Calculated properties

PBEsol + harmonic transition-state theory on rescaled r²SCAN geometries and vibrations predicts that Pᵢ migration in tetragonal IrO₂ (space group P4₂/mnm, tetragonal) (along the fastest direction [001], p(P2) = 1 bar, assuming a dilute solution and no compound formation) (remark: not checked against measurements; one saddle of the network is mostly a move of host atoms, with an assumed prefactor; reaching this path from the most stable site may cost more) has a common logarithm of the permeability coefficient in atoms per metre per second at 100 °C of -20.7, a common logarithm of the permeability coefficient in atoms per metre per second at 400 °C of -3.7 and a common logarithm of the permeability coefficient in atoms per metre per second at 800 °C of 4.2.
HSE06 hybrid DFT predicts that a defect pair of interstitial hydrogen and a tungsten-on-hafnium substitution in m-HfO₂ (charge +1, spin 1, about C1 symmetry, nucleus: O with 1 W at 2.12 Å and 3 Hf at 2.15 to 2.27 Å, 2.12 Å from the atom with the most spin) has a ¹⁷O isotropic hyperfine coupling constant of -0.53 MHz, a ¹⁷O anisotropic hfi parameter (A∥ − a)/2 of -2.78 MHz, a ¹⁷O quadrupole coupling constant of -1.84 MHz, a nuclear quadrupole coupling asymmetry η of 0.39, a ∫(ρ↑ − ρ↓) dV over the atom's Voronoi cell of 0.059 electrons and a p-orbital spin population in the atom's PAW sphere of 0.017 electrons.
PBEsol on rescaled r²SCAN geometries predicts that a freestanding (010) thin film (t = 3.96 nm) of orthorhombic ZrSi₂ (space group Cmcm, orthorhombic) (26-atomic-layer slab, both surfaces Si-terminated, unrelaxed spacing of 2.14 Å to the subsurface Zr layer, T = 300 K, transport along [100]) (remark: not checked against measurements) has a ballistic conductance per unit width G/W of 16.9 G₀/nm, a Sharvin conductance per unit cross section G_Sh/A of 0.333 ×10¹⁵ S/m², a (G_bal/A)/(G_bal/A)_bulk of 0.979 and a CRTA conductivity divided by the bulk value at identical τ of 0.799.
harmonic transition-state theory on optB88-vdW//rev-vdW-DF2 predicts that the reaction IrCp(CO)2* → Ir(cyclo[CCHCHCHCH])(CO)2* + H* on Ir(211) precovered with 7.7 CO per nm² (slab area 1.82 × 10⁻¹⁴ cm² per cell) (remark: the same calculation in rev-vdW-DF2 missed its lab check on clean surfaces' barriers; an adsorbate's ring lies on the surface, and has nearly left its metal; an adsorbed state may be short-lived; may be too fast, as any rise to the separated fragments isn't counted) has a log10 of the forward rate coefficient in s⁻¹ at 200 °C of 5.0, a log10 of the forward rate coefficient in s⁻¹ at 300 °C of 6.5 and a log10 of the forward rate coefficient in s⁻¹ at 400 °C of 7.6.
r2SCAN meta-GGA predicts that an O atom (bonded to 2 Ga and 1 Zn; 3.94 Å from the defect) at interstitial H (charge -1; as a hydroxyl; nearest metals Ga at 2.4 Å, Ga at 2.5 Å, Ga at 2.5 Å, Ga at 2.7 Å and Ga at 2.9 Å) in a-Ga-Zn-O (cation ratio Ga:Zn = 5:1) (remark: such values missed their lab check; a learned potential made the glass; metals trap two of the electrons; includes a lasting rearrangement of the glass) has a C_Q (e²qQ/h) of ¹⁷O of 4.95 MHz and an asymmetry parameter of the nuclear quadrupole interaction of 0.88.
RPBE//rev-vdW-DF2 gives CH₃CH(CH₃)O(ads) → CH₃C(CH₃)O(ads) + H(ads) on C54-TiSi₂(131) (Si/Ti termination, a < b < c) (remark: not checked against measurements) a reaction energy for separately adsorbed reactants and products of 0.81 eV.
r²SCAN+rVV10 gives the band of the Si-H stretch of SiH bonded to three Ru (one mode per cell) at the reacting site before the step Cl* + SiH3* → SiH3Cl (earlier: SiH3Cl dissociates at its bond to Cl) on clean Ru(0001) surface (computational cell 1.0 nm² in area) an average length of the stretching bonds of 1.483 Å and a Cartesian spring constant between the bonded atoms along the internuclear axis of 17.0 eV/Å².
RPBE//rev-vdW-DF2 gives CH₃ adsorbate on the Co/Si-terminated CoSi(100) surface carrying 1.9 C2H5C5H4 per nm² (slab area 1.56 × 10⁻¹⁴ cm² per cell) (remark: the same calculation in rev-vdW-DF2 missed its lab check on clean surfaces; the clean surface's cell may differ in width) a change in adsorbate binding energy from the clean surface (positive = weakened, negative = strengthened) of 0.04 eV.
r2SCAN meta-GGA predicts that an Mg-for-Ga substitution at a Ga dangling bond with three N back-bonds near the interface of Si₃N₄ on polar GaN surfaces (distance from interface 1 0.6 Å, within GaN, (0001) Ga-face in contact with Si₃N₄) (remark: one site in one model; one charge is only metastable; the defect moves or rebonds away from this site; the same calculation in HSE06 missed its lab check) has a thermodynamic charge-state transition energy (0/-2) from the valence band top of GaN of 2.56 eV.
DFT (PBEsol) gives anatase TiO2 with 1 Er for Ti and 1 interstitial H in 16 formula units (lowest arrangement found, stress-free) (remark: the same calculation in r2SCAN+rVV10 missed its lab check; the rutile cell can't hold a distortion that may lower it; these methods wrongly put other TiO2 phases below rutile) a relative energy (rutile = 0) of -50.4 meV per formula unit.
r²SCAN+rVV10//rev-vdW-DF2 predicts that the reaction Rh(C2H4)2(acac)* → Rh(C2H4)2* + acac* on Rh(111) precovered with 10.2 Si per nm² (1.57 nm² cell, acac: acetylacetonate) (remark: the same calculation in rev-vdW-DF2 missed its lab check on clean surfaces' barriers; the saddle has no imaginary mode on a rigid slab; the surface itself rearranges; the slab's lower magnetic state isn't used) has an E_TS − E(gas-phase reactant) of -4.13 eV.
PBEsol ΔSCF on r²SCAN+rVV10 geometries gives an F atom (in C2F2; bonded to C; F-C 1.34 Å) of reacted hexafluorobutadiene (split into C2F3 (on N and Si), C2F2 (on N and Si) and F (on Si)) on β-Si₃N₄ (0001) surface without adsorbates (adsorbed at a surface density of 0.67 × 10¹⁴ per cm²) (remark: its lab check passed, but had no case like this; the surface is metastable, as it has a lower form; other products may be lower) a F 1s core-level binding energy (CLBE, from the surface's pre-adsorption vacuum level, aligned to one measured peak) of 692.44 eV.
rev-vdW-DF2//r²SCAN+rVV10 gives the reaction N2H4(g) → NH2* + NH2* (dissociative adsorption; NH2 goes to the Al adatom and NH2 to the N rest atom) at an adatom and the nearest rest atom (bare Al and bare N) on AlN (000-1) surface, 2×2, Al adatoms, otherwise adsorbate-free (slab model with a 1.00 nm² lateral cell) (remark: r2SCAN+rVV10 missed its lab check on barriers) a ΔE‡ (from the adsorbed state) of 1.08 eV, an apparent barrier referenced to separated reactants of -0.94 eV and a reverse barrier height E_b,rev of 2.09 eV.
HSE06 hybrid DFT gives Sr on Zr's site next to Ta on Zr's site in monoclinic ZrO2 (space group P21/c) (charge 0, spin 1/2, about C1 symmetry, nucleus: O with 1 O at 2.09 Å and 4 Zr at 2.22 to 2.47 Å, 2.09 Å from the atom with the most spin) (remark: this charge is never the stable one) a ¹⁷O isotropic hyperfine coupling constant of -79.4 MHz, a ¹⁷O anisotropic hfi parameter (A∥ − a)/2 of -70.0 MHz, a ¹⁷O quadrupole coupling constant of -6.52 MHz, a nuclear quadrupole coupling asymmetry η of 0.02, a ∫(ρ↑ − ρ↓) dV over the atom's Voronoi cell of 0.431 electrons and a local s-channel spin population (PAW-sphere projection) of 0.012 electrons.
r²SCAN+rVV10 predicts that the reaction O-H* + Mg(EtCp)2 → O-Mg(EtCp)* + EtCpH (first ligand exchange) on hydroxylated α-Al₂O₃(0001) surface bearing 15.3 bridging OH per nm² (simulation box cross-sectional area: 1.37 nm2) (remark: not checked against measurements; a ligand has slipped in that state) has an energy of adsorption of the unreacted species (exothermic taken as negative) of -1.73 eV.
HSE06 hybrid DFT predicts that an N dangling bond (backed by two Si) with O in place of the N near the interface of Si3N4 on Si(001) (0.4 Å into the amorphous Si3N4 from interface 1) (remark: one site in one model; shallow levels aren't counted) has a Fermi-level-independent charge state within the band gap of Si of 0.00 e.
harmonic transition-state theory on RPBE//rev-vdW-DF2 predicts that the reaction CH2CNH* → CH2CN* + H* on Co/Si-terminated CoSi2(110) has a log10 of the forward rate coefficient in s⁻¹ at 200 °C of 1.2, a log10 of the forward rate coefficient in s⁻¹ at 300 °C of 3.3, a log10 of the forward rate coefficient in s⁻¹ at 400 °C of 4.8, a log10(k_rev/s⁻¹) at 300 °C, per site at unit coverages of 8.1 and a log10 γ at 300 °C, γ = reaction probability per gas-surface collision of -2.6.
a mean-field microkinetic model on RPBE//rev-vdW-DF2 (worse than guessing on published processes) predicts that NiSi-on-NiSi(111) thermal ALD (Ni/Si-terminated surface) with Ni(EtCp)2 and SiH₃CH₃ dosed in that order (doses: 10 Pa for 2 s then 100 Pa for 10 s, with 5 s purges) (remark: this model missed its lab check; growth from the precursor alone may be false; the model has no sink for the precursor's carbon, so any that stays limits growth; no growth of NiSi; that may be false, as this functional puts deposition too far uphill) has a net per-cycle Ni growth at 400 °C of 0.00 atoms/nm² and a net per-cycle Si growth at 400 °C of 0.052 atoms/nm².
r²SCAN+rVV10 predicts that tetragonal (P42/nmc) ZrO2 with Nd on 6.25% of the cation sites and compensating vacancies on 1.56% of the O sites (clamped to the polar phase's (001) plane at -2% biaxial strain, in its own lowest orientation, one quasi-random Zr30Nd2O63 cell) (remark: not checked against measurements) has a direction-averaged optical permittivity of 5.06.
ωB97X-D3(BJ) predicts that the gas-phase oxidative addition Rh(EtCp)(CO) + CH3OH → RhH(CH3O)(EtCp)(CO) has a q(Rh) (Hirshfeld, product) of 0.38 e.
optB88-vdW//rev-vdW-DF2 predicts that adsorbed Si₃H₈ on the Si-terminated tetragonal-phase WSi₂(112) slab with a preadsorbed CH₃ coverage of 4.8 nm⁻² (slab area 1.24 × 10⁻¹⁴ cm² per cell) (remark: the same calculation in rev-vdW-DF2 missed its lab check on clean surfaces) has an E_ad (negative = bound) of -0.52 eV and a change in adsorbate binding energy from the clean surface (positive = weakened, negative = strengthened) of 0.12 eV.
r²SCAN+rVV10 predicts that the band of the scissor of BH2 bonded to Ge (one mode per cell) at the reacting site after the step BH3(g) → BH2* + H* (at two bonded surface atoms (bare Ge and bare Ge)) on Ge(110) covered with hydrogen except at the reacting site (computational cell 1.4 nm² in area) (remark: not checked against measurements; the product may have lower forms) has an out-of-plane IR intensity per cell of 13 km/mol.
LAK with a full core hole on r²SCAN geometries gives an O atom (neighbours Zn at 2.02 Å (which has 5 O), In at 2.10 Å (5 O), In at 2.23 Å (6 O)) in amorphous In-Ga-Zn oxide (In:Ga:Zn = 2:1:3) (defect-free, quenched sample 4, 1 eV broadening, energy scale calibrated to ZnO's measured peak) (remark: such values missed their lab check; a learned potential made the glass) an O K-edge XANES onset energy at σ = 0.25 Mb of 531.05 eV, an O K-edge absorption centroid position in the 528–548 eV window of 538.02 eV, an E_peak (O K-edge XAS, peak 1 of 3) of 532.5 eV, an energy of the 2nd of 3 maxima in the oxygen K-edge X-ray absorption spectrum of 536.5 eV and an O K-edge XANES peak position (peak 3 of 3) of 539.0 eV.
binary-encounter-Bethe (BEB) theory on Hartree-Fock orbitals with an ωB97M-V threshold predicts that gaseous Ru(OMe) (name: methoxoruthenium) (remark: not checked against measurements) has a total ionization cross section at an incident electron energy of 8 eV of 0.0768 Å², a total ionization cross section at an incident electron energy of 10 eV of 0.553 Å² and a total ionization cross section at an incident electron energy of 12 eV of 1.32 Å².